crystal; system; functional; remark; mean cation–anion relative polar displacement along the plane normal in the bulk [Å]
short-circuited TiN(111)/Pca2_1-Hf0.5Zr0.5O2(001)/TiN(111) heterostructure with each electrode terminated by its Ti plane; 8 cation planes thick, ordered alloy, rock-salt TiN strained to fit the film, single domain, polarization counted from cubic fluorite, with Ga in place of all the outermost cations and 1/2 O removed for each outermost cation at its top interface, polarized away from the top interface; r2SCAN+rVV10; "not checked against measurements; the film became distorted at an interface"; 0.29
short-circuited TaN(111)/Pca2_1-Hf0.5Zr0.5O2(001)/TaN(111) heterostructure with each electrode terminated by its Ta plane; 8 cation layers thick, ordered alloy, rock-salt TaN strained to match the film, abrupt interfaces, single domain, polarization referenced to cubic fluorite, 1/2 extra F per outermost cation at the top interface, polarization pointing toward that interface; r2SCAN+rVV10; not checked against measurements; 0.29
(0001)-oriented wurtzite ZnO between short-circuited titanium-terminated TiC(111) electrodes; t = 8 cation layers, B1 TiC strain-matched to the film, single-domain state; r2SCAN+rVV10; not checked against measurements; 0.63